Simulation summary

Ta2MoIr [P4/mmm], on the lattice of Ta2MoCo by r2SCAN (remark: doubtful: differences from other cells or methods may come from unequal k-meshes, smearings or other settings; without LO-TO splitting) => top zone-centre optical mode 264 1/cm
LaY2LuO6 [P3m1, no. 156], -1.5% biaxial strain in the (0001) plane, other dimensions held by r2SCAN (remark: without LO-TO splitting) => top zone-centre optical mode 563 1/cm